Computed values

With PBE+D3(BJ), we obtain for a neutral O interstitial in Mg2SnSiO6 (R3) (40-atom cell, from the pure elements) (remark: doubtful: it includes the strain energy of another functional's geometry) a defect formation energy of 2.48 eV.